At the r2SCAN shifted to the HSE06 gap level, AgPtO2 (space group C2/m) shows a n (E ∥ b, λ = 589 nm) of 3.49, a refractive index at 589 nm nearly normal to the ab plane of 3.49 and a n (λ = 589 nm, E at 9° to a) of 4.90.